First-principles data

We ran RPBE on vacancy-mediated Pd diffusion on the Ni sublattice in cubic nickel [Fm-3m, No. 225] (path: the lowest for long-range travel) (remark: a rival form or path lies close; this method missed its lab check) and found that its migration volume (positive if pressure raises the barrier) is 1.4 Å3, its lowest slope of migration energy vs. tensile biaxial strain in the (111) plane among hop orientations is -49 meV/%, its dE_m/dε for in-plane biaxial strain, (111) plane (ε > 0 in tension, max. over orientations) is 6 meV/%, its minimum strain derivative of the migration barrier over orientations, uniaxial stress along [100] (tensile strain positive) is -79 meV/% and its highest change in migration barrier per unit tensile strain over all orientations, uniaxial stress along [100] is 33 meV/%.